When the band of the torsion of CH3 bonded to C (mixed with the skeletal bend at N bonded to two C and Hf; 2 modes per cell) at the reacting site after the step Si-H* + Hf(NEt2)4 → Si-Hf(NEt2)3* + HNEt2 on H-terminated Si(100)-(2×1) (one H per dimer atom) (supercell cross-section 1.2 nm²) is calculated with rev-vdW-DF2 (remark: not checked against measurements; the product may have lower forms; less sure, as it couples to atoms that were held), the infrared intensity per cell for polarization perpendicular to the surface is 0.1 km/mol.
When the band of the Si-O stretch of O bonded to Si and Ta (mixed with the Ta-O stretch of O bonded to Si and Ta; one mode per cell) at the reacting site after the step Ta-O-H* + HfCl4 → Ta-O-HfCl3* + HCl (earlier: TaCl5 binds at O-H and loses Cl as HCl, then H2O replaces the grafted group's Cl with OH, releasing HCl (four times)) on α-cristobalite SiO2(101) with a single-silanol density of 4.9 nm⁻² (supercell cross-section 1.6 nm²) is calculated with rev-vdW-DF2 (remark: not checked against measurements; the product may have lower forms), the infrared intensity per cell for polarization perpendicular to the surface is 220 km/mol.
When the band of the rock of CH3 bonded to three Ru (6 modes per cell) at the reacting site after the step AlMe2* → AlMe* + Me* (earlier: AlMe3 monomer dissociates at its bond to Me) on Ru(0001) with no preadsorbed species (supercell cross-section 1.0 nm²) is calculated with r2SCAN+rVV10 (remark: not checked against measurements; one Me had left the Al atom beforehand, which the equation doesn't show; the product may have lower forms), the infrared intensity per cell for polarization perpendicular to the surface is 0.0 km/mol.
When the band of the Si-N stretch of NH2 bonded to Si (mixed with the rock of NH2 bonded to Si; one mode per cell) at the reacting site after the step N-MoCl4* + NH3 → N-MoCl3(NH2)* + HCl (earlier: MoCl5 binds at N-H and loses Cl as HCl; one surface proton had also moved) on β-Si3N4(0001) with 6.0 NH2 and 6.0 NH per nm² (1.5 nm² cell) is calculated with PBEsol (remark: not checked against measurements; the product may have lower forms), the infrared intensity per cell for polarization perpendicular to the surface is 1.6 km/mol.
We ran PBEsol on the band of the O-H stretch of hydrogen-bonded OH bonded to two Hf (one mode per cell) at the reacting site before the step O-H* + MoO2Cl2 → O-MoO2Cl* + HCl on amorphous HfO2 surface with 6.7 OH groups per nm² (supercell cross-section 1.2 nm²) (remark: not checked against measurements; one small patch, and a learned potential made the glass) and found that its infrared intensity per cell for polarization perpendicular to the surface is 9.2 km/mol.
We ran rev-vdW-DF2 on the band of the wag of SiH2 bonded to N and O (mixed with the scissor of SiH2 bonded to N and O; one mode per cell) at the reacting site before the step O-SiH2(NEt2)* + H2O → O-SiH2(OH)* + HNEt2 (earlier: SiH2(NEt2)2 binds at O-H and loses NEt2 as HNEt2) on amorphous InGaZnO4 surface with 6.9 OH groups per nm² (supercell cross-section 1.2 nm²) (remark: not checked against measurements; one small patch, and a learned potential made the glass) and found that its infrared intensity per cell for polarization perpendicular to the surface is 0.3 km/mol.
When the band of the bend of OH bonded to Si (mixed with the Si-O stretch of OH bonded to Si; the lower in wavenumber of 2 such; one mode per cell) at the reacting site after the step O-H* + SiMe3(NMe2) → O-SiMe3* + HNMe2 on OH-terminated 4H-SiC(0001) (one OH per surface Si atom) (supercell cross-section 1.0 nm²) is calculated with r2SCAN+rVV10 (remark: not checked against measurements; an idealized termination; the product may have lower forms), the infrared intensity per cell for polarization perpendicular to the surface is 15 km/mol.
When the band of the rock of CH3 bonded to N (the lower in wavenumber of 2 such; 3 modes per cell) at the reacting site after the step SiMe3(NMe2) → SiMe3* + NMe2* on clean GaAs(110) slab (supercell cross-section 1.4 nm²) is calculated with r2SCAN+rVV10 (remark: not checked against measurements; the product may have lower forms), the infrared intensity per cell for polarization perpendicular to the surface is 1.6 km/mol.